Calculated properties

1. gaseous [In(NMe2)3]2: PBE0-D3(BJ) shortest In-N distance (centre to ligand) 2.045 Å, longest In-N distance (centre to ligand) 2.219 Å, intrinsic atomic orbital charge on the central In 1.04 e, Bader charge on the central In 1.66 e, distance between the two central atoms 3.226 Å
2. gaseous In(nacnac)3, nacnac: N,N'-dimethyl-2,4-pentanediiminato: PBE0-D3(BJ) shortest In-N distance (centre to ligand) 2.217 Å, longest In-N distance (centre to ligand) 2.256 Å, intrinsic atomic orbital charge on the central In 1.03 e, Bader charge on the central In 1.85 e
3. gaseous [In(NCO)3]2: PBE0-D3(BJ) shortest In-N distance (centre to ligand) 2.006 Å, longest In-N distance (centre to ligand) 2.191 Å, intrinsic atomic orbital charge on the central In 1.32 e, Bader charge on the central In 1.87 e, distance between the two central atoms 3.361 Å
4. GaN in P6₃mc, No. 186, ordered alloy with indium at a site fraction x = 1/4 on the gallium sublattice, wurtzite, charge-neutral Ga₃InN₄ supercell, space group P3m1, In occupying entire (0001) planes, uniaxial tension along [0001], other stress components relaxed: r2SCAN shortest In-N distance (among the unstrained crystal's neighbours, at the highest stress) 2.12 Å, longest In-N distance (among the unstrained crystal's neighbours, at the highest stress) 2.56 Å, shortest Ga-N distance (among the unstrained crystal's neighbours, at the highest stress) 1.98 Å, longest Ga-N distance (among the unstrained crystal's neighbours, at the highest stress) 2.21 Å